## α-quartz SiO2 in P3221, Al on Si's site next to As on Si's site, net spin 0 μB at charge 0 and 1 μB at charge -1
hybrid DFT (HSE06) results
remark: one charge is never the lowest (negative U); such energies were too low in their lab check
vertical optical ionization energy, electron to the conduction band, initial charge state -1: 5.06 eV
E_em^vert (h⁺ capture, initial q = -1): 2.77 eV

## ordered Hf0.5Zr0.5O2 in No. 7, Ti atom occupying a Hf lattice site (TiHf), overall spin moment 2 μB when the defect charge is +2, 1 μB when it is +1
HISS results
remark: the same atoms are lower as another defect; the host also self-traps holes; such values missed their lab check
E_opt (vertical), hole photoionization to the valence band from charge +2: 2.40 eV

## cubic indium oxide, N atom occupying an O lattice site (NO), overall spin moment 0 μB when the defect charge is +5, 1 μB when it is +4
hybrid DFT (HSE06) results
remark: it has rearranged away from the named sites; an unsure charge correction; the same atoms are lower as another defect; the host also self-traps holes; such energies were too low in their lab check
E_opt (vertical), hole photoionization to the valence band from charge +5: 1.62 eV

## baddeleyite-type hafnium oxide, Cu–La defect pair (Cu_{i}–La_{Hf}), N↑ − N↓ equivalent to 0 μB at q = 0 and 1 μB at q = -1, higher-lying local minimum at q = 0
DFT (r2SCAN) results
remark: one charge is never the lowest (negative U); such energies were too low in their lab check
vertical optical ionization energy, electron to the conduction band, initial charge state -1: 1.46 eV

## A-lanthanum oxide, Si atom occupying a La lattice site (SiLa), overall spin moment 0 μB when the defect charge is +1, 1 μB when it is 0
HISS results
remark: one charge is never the lowest (negative U); depends on the cell's size; such values missed their lab check
vertical optical ionization energy, electron to the conduction band, initial charge state 0: 1.64 eV

## monoclinic ZrO2 in P21/c, Cu on Zr's site, net spin 1 μB at charge -2 and 0 μB at charge -3
DFT (r2SCAN) results
remark: such energies were too low in their lab check
vertical optical ionization energy, electron to the conduction band, initial charge state -3: 1.85 eV

## monoclinic gallium oxide, native O interstitial (O_{i}), N↑ − N↓ equivalent to 1 μB at q = -1 and 0 μB at q = -2, higher-lying local minimum at q = -2
DD-r²SCAN results
remark: one charge is never the lowest (negative U); such values missed their lab check
vertical optical ionization energy, electron to the conduction band, initial charge state -2: 3.91 eV

## diamond-cubic germanium, C–Bi defect pair (CGe–BiGe), overall spin moment 0 μB when the defect charge is +1, 1 μB when it is 0
DD-r²SCAN results
remark: such values missed their lab check
vertical optical ionization energy, electron to the conduction band, initial charge state 0: 0.68 eV

## rutile TiO2 in P42/mnm, vacancy of Ti, net spin 2 μB at charge 0 and 1 μB at charge -1
DD-r²SCAN results
remark: one charge is never the lowest (negative U); depends on the cell's size; the host also self-traps holes; such values missed their lab check
E_opt (vertical), hole photoionization to the valence band from charge 0: 3.07 eV

## alpha-alumina in No. 167, As atom occupying an Al lattice site (AsAl), overall spin moment 1 μB when the defect charge is -1, 0 μB when it is -2
DFT (r2SCAN) results
remark: such energies were too low in their lab check
vertical optical ionization energy, electron to the conduction band, initial charge state -2: 3.16 eV
E_em^vert (h⁺ capture, initial q = -2): 3.99 eV

## cubic yttrium oxide, Zn atom occupying an Y lattice site (ZnY), Y site, CN = 6 (O), d_avg = 2.28 Å, M = 3 μB (q = +2), 2 μB (q = +1), metastable at q = +1
HISS results
remark: the same atoms are lower as another defect; the spin is unsure; the host also self-traps holes; such values missed their lab check
E_opt (vertical), hole photoionization to the valence band from charge +2: 2.45 eV

## β-silicon nitride, O–B defect pair (ON–BSi), N site, CN = 3 (Si), d_avg = 1.74 Å, M = 1 μB (q = -1), 0 μB (q = -2), metastable at q = -2
DD-r²SCAN results
remark: one charge is never the lowest (negative U); the pair isn't bound at some charges; such values missed their lab check
vertical optical ionization energy, electron to the conduction band, initial charge state -2: 2.91 eV
E_em^vert (h⁺ capture, initial q = -2): 4.04 eV